{"compound": "amorphous Al2O3 surface bearing 7.2 OH groups per nm²", "system": "MoO2Cl2 adsorbed on a full inhibitor layer of (dimethylamino)dimethyl(3,3,3-trifluoropropyl)silane (bound by SiMe2(C2H4CF3)(NMe2) + H* → SiC5H10F3* + C2H7N; 1.8 per nm²), less one molecule per cell,, 1.11 nm² supercell", "method": "r2SCAN+rVV10", "remark": "one patch of a glass that a learned potential made; the slab has a lower form", "shortest oxygen–hydrogen distance, from the molecule to the surface [angstrom]": 1.79, "shortest molybdenum–oxygen distance, from the molecule to the surface [angstrom]": 2.11, "z-position of the precursor Mo relative to the top heavy atom of the undisturbed layer [angstrom]": -1.6, "net QTAIM (Bader) charge of the adsorbed species [e]": -0.16}
{"compound": "NH2-terminated α-cristobalite SiO2(101) (4.9 NH2/nm²)", "system": "Mo(CO)6 adsorbed, 1.63 nm² supercell", "method": "r2SCAN+rVV10", "remark": "the slab has a lower form; the surface is metastable, as it has a lower form", "shortest oxygen–hydrogen distance, from the molecule to the surface [angstrom]": 2.61, "net QTAIM (Bader) charge of the adsorbed species [e]": -0.04}